Relaxed structures from a DFT study of the gas-phase abstraction Ru(Me-amd)2(CO)2 + OH → Ru(CH3NC(CH3)NCH2)(Me-amd)(CO)2 + H2O; Me-amd: N,N'-dimethylacetamidinate

They can include metastable forms and fragments. Learned potentials proposed many of the starting structures.

The products' complex (10 C, 19 H, 4 N, 3 O and 1 Ru atoms, doublet), relaxed in ωB97X-D3(BJ):
37
pbc="F F F"
Ru 1.309 -0.238 -0.251
C -0.034 2.086 1.606
H 0.115 2.859 0.852
H -1.948 0.351 0.238
H -0.425 2.345 2.594
N 0.431 0.852 1.345
C 0.382 -0.228 2.147
C -0.327 -0.236 3.466
H 0.087 0.54 4.129
H -0.247 -1.206 3.971
H -1.394 -0.009 3.304
N 1.019 -1.23 1.556
C 1.063 -2.598 1.996
H 0.265 -3.202 1.526
H 2.028 -3.043 1.709
H 0.961 -2.691 3.089
C -1.565 -1.662 -1.136
H -1.64 -2.176 -0.167
H -2.583 -1.332 -1.406
H -1.232 -2.405 -1.886
N -0.644 -0.555 -1.011
C -0.519 0.409 -1.932
C -1.594 0.741 -2.928
H -2.533 0.949 -2.393
H -1.336 1.609 -3.545
H -1.766 -0.119 -3.592
N 0.656 0.987 -1.808
C 1.146 2.164 -2.474
H 2.098 1.943 -2.985
H 0.439 2.553 -3.223
H 1.342 2.969 -1.744
C 3.016 0.399 0.201
O 4.055 0.808 0.457
C 2.016 -1.532 -1.401
O 2.436 -2.348 -2.087
O -2.729 0.736 0.675
H -2.349 1.512 1.109

The reactants' complex (10 C, 19 H, 4 N, 3 O and 1 Ru atoms, doublet), relaxed in ωB97X-D3(BJ):
37
pbc="F F F"
Ru 1.288 -0.01 -0.241
C -1.524 1.18 0.978
H -1.361 2.188 0.569
H -2.183 0.634 0.276
H -2.045 1.294 1.941
N -0.247 0.527 1.129
C -0.09 -0.617 1.837
C -1.041 -1.053 2.909
H -1.164 -0.227 3.624
H -0.684 -1.942 3.443
H -2.024 -1.281 2.468
N 0.977 -1.24 1.413
C 1.581 -2.429 1.953
H 1.034 -2.827 2.822
H 1.623 -3.215 1.182
H 2.615 -2.216 2.269
C -1.292 -1.801 -1.293
H -1.99 -1.594 -0.459
H -1.895 -1.925 -2.209
H -0.809 -2.767 -1.081
N -0.286 -0.783 -1.427
C -0.408 0.347 -2.11
C -1.557 0.69 -3.018
H -2.369 1.155 -2.436
H -1.25 1.398 -3.799
H -1.958 -0.211 -3.501
N 0.612 1.146 -1.835
C 0.764 2.516 -2.245
H 0.283 2.72 -3.216
H 0.339 3.219 -1.503
H 1.834 2.753 -2.348
C 2.575 1.064 0.594
O 3.346 1.76 1.078
C 2.587 -0.886 -1.265
O 3.363 -1.457 -1.886
O 0.403 1.673 2.988
H 0.95 2.217 2.4
